Computed values

[HSE06] CaPtNiGa₂ [No. 119] (remark: without LO-TO splitting): highest-frequency Γ mode without LO–TO splitting = 239 1/cm
[HSE06] B2 CoHf [Pm-3m] (remark: not the ground state): mean density of states in a window of roughly ±0.2 eV centred on E_F = 0.262 states/eV per atom, spin polarization ratio near the Fermi energy = 65.81 %, highest spin magnetic moment among all atomic sites = 1.696 μB
[r2SCAN] Cu2InScO4 [P2/m] (remark: without LO-TO splitting): highest-frequency Γ mode without LO–TO splitting = 683 1/cm
[PBEsol] Ag₂Ga₂GeO₆ [No. 12], at 6 GPa: frequency of the lowest Γ-point optical mode (negative values denote imaginary frequencies) = 59.99 1/cm